First-principles data

At the DFT-PBEsol level, NaAg2AlF6 in Fm-3m shows an average electron effective mass of 0.46 m_e.
According to DFT (LDA), MgIn₂Se₂S₂ in C2, No. 5 has an average electron effective mass of 0.14 m_e.
According to DFT-PBEsol, Cd4ZnSTe4 in R3m has an average electron effective mass of 0.06 m_e.
At the DFT-PBEsol level, K₂NaUBr₆ (potassium sodium uranium bromide) in Fm-3m, No. 225 (remark: doubtful: the gap is so narrow that the bands may be inverted) shows an average electron effective mass of 0.45 m_e.
According to DFT-PBEsol, ScInS2 in P63/mmc (-1% biaxial strain in the (10-10) plane) has an average electron effective mass of 0.39 m_e.
According to DFT (r2SCAN), AlB₆N₇ in R3, No. 146 has an average electron effective mass of 0.80 m_e.
At the rVV10 level, C₃Br₅AuClN in P2₁/m, No. 11 (remark: doubtful: the cell's symmetry or starting geometry may have kept it from a lower structure) shows an average electron effective mass of 1.14 m_e.
At the DFT (LDA) level, CdAl₄Sb₄Se in R3m, No. 160 (+1.2% uniaxial strain along [11-20]) shows an average electron effective mass of 0.09 m_e.
At the r2SCAN+rVV10 level, SnS (tin sulfide) in P2₁/m, No. 11 shows an average electron effective mass of 0.21 m_e. In experiments on SnS (Pnma), the electron mass is 0.45 m_e (density-of-states, approximate).
According to vdW-DF, ordered MgTe₀.₂Se₀.₈ in Immm, No. 71 (remark: doubtful) has an average electron effective mass of 0.29 m_e.
At the rVV10 level, C₂As₂F₁₂N₂Te₄ in P2₁/c, No. 14 (at 4 GPa) shows an average electron effective mass of 0.88 m_e.
According to hybrid DFT (HSE06), Sr₂TeSe₂ in I4/mmm, No. 139 (at 3 GPa) has an average electron effective mass of 0.32 m_e.
According to DFT-PBEsol, scheelite LuVO₄ has an average electron effective mass of 2.07 m_e.
At the mTASK level, BaTiO3 in Amm2 shows an average electron effective mass of 0.87 m_e. When BaTiO3 (phase not stated) is measured, the electron mass is 10 m_e (smallest effective mass, slightly oxygen-deficient).
At the DFT (r2SCAN) level, ordered InZr₀.₅Ti₀.₅F₅ in C2/m, No. 12 (remark: doubtful) shows an average electron effective mass of 9.23 m_e.
At the hybrid DFT (HSE06) level, TlNO₂ in P3₁21, No. 152 (-2.4% biaxial strain in the (0001) plane) shows an average electron effective mass of 1.01 m_e.
At the DFT-PBEsol level, Cd₂GeO₄ in I4/mmm, No. 139 shows an average electron effective mass of 0.15 m_e. In experiments on Cd2GeO4 (amorphous), the electron mass is 0.33 m_e.
At the r2SCAN+rVV10 level, C3H5ClN2S in P21/c (remark: doubtful) shows an average electron effective mass of 4.69 m_e.
At the DFT (LDA) level, C₁₄H₁₂N₂O₄ in P-1, No. 2 (remark: doubtful) shows an average electron effective mass of 2.98 m_e.
According to r2SCAN+D3(BJ), C2H8N4O3 in P21/c (at 0.5 GPa) has an average electron effective mass of 2.90 m_e.
At the DFT-PBEsol level, Cs₂MnBr₄ (cesium manganese bromide) in I4/mmm, No. 139 (remark: not the ground state; doubtful) shows an average electron effective mass of 1.14 m_e.
According to DFT (r2SCAN), InGa₆P₃As₄ in R3m, No. 160 has an average electron effective mass of 0.10 m_e.
At the hybrid DFT (HSE06) level, Rb₂CdGeTe₄ in I-42m, No. 121 shows an average electron effective mass of 0.38 m_e.
According to vdW-DF, Cd2HgS2Se in Imm2 (remark: doubtful: the gap is so narrow that the bands may be inverted) has an average electron effective mass of 0.04 m_e.